| Crystal | Symmetry | Theory | Electron effective mass m* [m_0] |
|---|---|---|---|
| ordered In0.75Ga0.25Se0.75S0.25 | R3m | HSE06+D3(BJ) | 0.13 |
| Pb2SnZnTe4 | Pm | TASK | 0.36 |